Calculated properties

HSE06 gives B₄P₂NSb (P4̄m2) an average volume per atom of 11.4 A^3/atom.